Formula  Symmetry  Functional  Remark  Net magnetic moment [μB per atom]
InNaSe2  #166  hybrid DFT (HSE06)  -  0.0
MnSb7As24Te48  #8  r2SCAN+rVV10  the magnetic order is undecided  0.1
ZrLa2O5  #62  r2SCAN+rVV10  -  0.0
ordered TaTe0.5S1.5  #11  DFT (r2SCAN)  -  0.0